We ran r2SCAN meta-GGA on an O atom (bonded to 2 In, 1 Ga and 1 Zn at 1.90 to 2.24 Å) in am-InGaZnO4 (defect-free, quenched sample 5) (remark: such values missed their lab check; a learned potential made the glass; the sign means little, as η is near 1) and found that its quadrupole coupling C_Q of ¹⁷O is -1.72 MHz and its field-gradient asymmetry η is 0.95.